Simulation summary

| crystal | space group | case | functional | remark | result |
|---|---|---|---|---|---|
| W3VS8 | P-6m2, No. 187 | on the lattice of W3VSe8 | PBEsol+DMFT | - | max. long-lived d moment (PM state) 0.596 μB; max. d-shell μ_inst 1.832 μB; mass enhancement m*/m 1.586 |
| PdAu2F5 | C2/m, No. 12 | +2% uniaxial strain along [100] | PBEsol+DMFT | - | max. long-lived d moment (PM state) 1.720 μB; max. d-shell μ_inst 1.799 μB |
| TaVS2Se2 | R3m, No. 160 | - | PBEsol+DMFT | - | max. long-lived d moment (PM state) 0.578 μB; max. d-shell μ_inst 1.862 μB; mass enhancement m*/m 1.333 |
| HfNbSnS6 | P-31c | - | PBEsol+DMFT | - | max. long-lived d moment (PM state) 0.135 μB; max. d-shell μ_inst 1.653 μB; mass enhancement m*/m 1.089 |
| Mn2Au3 | I4/mmm, No. 139 | +1% biaxial strain in the (001) plane | PBEsol+DMFT | - | max. long-lived d moment (PM state) 3.845 μB; max. d-shell μ_inst 3.936 μB |
| Mn2CoPd3 | Cmmm | on the lattice of Mn2CoNi3 | PBEsol+DMFT | - | max. long-lived d moment (PM state) 3.122 μB; max. d-shell μ_inst 3.380 μB |
| Ca2MnN3 | P-1 | - | PBEsol+DMFT | - | max. long-lived d moment (PM state) 0.663 μB; max. d-shell μ_inst 1.917 μB; mass enhancement m*/m 1.774 |
| Rh8Co | I4/mmm, No. 139 | at 2 GPa | PBEsol+DMFT | - | max. long-lived d moment (PM state) 0.689 μB; max. d-shell μ_inst 1.679 μB; mass enhancement m*/m 1.366 |
| Mn3Ga | Fm-3m, No. 225 | - | PBEsol+DMFT | not the ground state | max. long-lived d moment (PM state) 3.527 μB; max. d-shell μ_inst 3.696 μB |
| Ta3V3In2 | I4mm, No. 107 | - | PBEsol+DMFT | - | max. long-lived d moment (PM state) 0.372 μB; max. d-shell μ_inst 1.983 μB; mass enhancement m*/m 1.297 |
| Co2Fe4Ni3 | C2/m | - | PBEsol+DMFT | - | max. long-lived d moment (PM state) 1.750 μB; max. d-shell μ_inst 2.357 μB |
| Ba3Sc2Cr2As2O5 | I4/mmm, No. 139 | -2% biaxial strain in the (100) plane | PBEsol+DMFT | - | max. long-lived d moment (PM state) 3.764 μB; max. d-shell μ_inst 3.974 μB |
| MnVO4 | Pmc21, No. 26 | - | PBEsol+DMFT | - | max. long-lived d moment (PM state) 2.938 μB; max. d-shell μ_inst 3.134 μB |
| Fe9Ge | C2/m, No. 12 | - | PBEsol+DMFT | - | max. long-lived d moment (PM state) 2.158 μB; max. d-shell μ_inst 2.506 μB |
| HfCo4Ge6 | I-42m, No. 121 | - | PBEsol+DMFT | - | max. long-lived d moment (PM state) 0.090 μB; max. d-shell μ_inst 1.344 μB; mass enhancement m*/m 1.192 |
| VB2F8 | C2/m | - | PBEsol+DMFT | - | max. long-lived d moment (PM state) 2.988 μB; max. d-shell μ_inst 3.001 μB |
| tetrataenite (FeNi) | - | +1.2% uniaxial strain along [001] | PBEsol+DMFT | - | max. long-lived d moment (PM state) 2.075 μB; max. d-shell μ_inst 2.498 μB |
| MgTi2O4 | Cmcm, No. 63 | -1.5% biaxial strain in the (001) plane | PBEsol+DMFT | - | max. long-lived d moment (PM state) 0.195 μB; max. d-shell μ_inst 1.345 μB; mass enhancement m*/m 1.395 |
| Mn2Co2Pd2GaAl | P-4m2, No. 115 | - | PBEsol+DMFT | - | max. long-lived d moment (PM state) 3.736 μB; max. d-shell μ_inst 3.858 μB |
| FePSe | P21/c | -1.5% uniaxial strain along [001] | PBEsol+DMFT | - | max. long-lived d moment (PM state) 0.015 μB; max. d-shell μ_inst 1.588 μB |
| Y2TiPd6 | P6/mmm, No. 191 | on the lattice of Y2TiCu6 | PBEsol+DMFT | - | max. long-lived d moment (PM state) 0.541 μB; max. d-shell μ_inst 1.713 μB; mass enhancement m*/m 1.270 |
| CdMn2SSe2 | Imm2, No. 44 | - | PBEsol+DMFT | not the ground state | max. long-lived d moment (PM state) 4.807 μB; max. d-shell μ_inst 4.827 μB |
| Fe2PdPtTe8 | C2/m | - | PBEsol+DMFT | - | max. long-lived d moment (PM state) 0.749 μB; max. d-shell μ_inst 1.757 μB; mass enhancement m*/m 1.564 |
| iron tungstate (FeWO4) | P-1, No. 2 | on the lattice of CuWO4 | PBEsol+DMFT | - | max. long-lived d moment (PM state) 3.801 μB; max. d-shell μ_inst 3.832 μB |